With HSE06 + SOC, we obtain for holes in CuNbF$_6$ [#225] a S at carrier concentration 1e+18 cm⁻³ and T = 900 K of 884 uV/K, a S at carrier concentration 1e+19 cm⁻³ and T = 900 K of 686 uV/K, a S at carrier concentration 1e+20 cm⁻³ and T = 900 K of 488 uV/K and a S at carrier concentration 1e+21 cm⁻³ and T = 900 K of 287 uV/K. With r²SCAN + SOC, we obtain for electrons in In$_2$GeTe [#122] (remark: The undoped crystal's own electrons and holes change the coefficient by 10 μV/K or more up to 10¹⁸ per cm³ at 600 K and up to 10¹⁸ at 900 K, and the second set's often at heavier doping and lower temperature too. Those values hang on the gap, and on giving electrons and holes the same relaxation time. r2SCAN usually makes a gap too narrow. HSE06 gives these bands a gap of 0.36 eV) a S at carrier concentration 1e+18 cm⁻³ and T = 900 K of -98 uV/K and a S at carrier concentration 1e+19 cm⁻³ and T = 900 K of -100 uV/K. Calculations on holes in barium gallate [#36] with HSE06 + SOC (remark: The holes are so heavy that they may hop rather than move in bands, which the calculation assumes) yield a S at carrier concentration 1e+18 cm⁻³ and T = 900 K of 872 uV/K, a S at carrier concentration 1e+19 cm⁻³ and T = 900 K of 674 uV/K, a S at carrier concentration 1e+20 cm⁻³ and T = 900 K of 476 uV/K and a S at carrier concentration 1e+21 cm⁻³ and T = 900 K of 278 uV/K. With HSE06 + SOC, we obtain for electrons in C$_{10}$H$_8$AgClN$_2$ [#15] (remark: The electrons are so heavy that they may hop rather than move in bands, which the calculation assumes) a S at carrier concentration 1e+18 cm⁻³ and T = 900 K of -794 uV/K, a S at carrier concentration 1e+19 cm⁻³ and T = 900 K of -596 uV/K, a S at carrier concentration 1e+20 cm⁻³ and T = 900 K of -397 uV/K and a S at carrier concentration 1e+21 cm⁻³ and T = 900 K of -193 uV/K.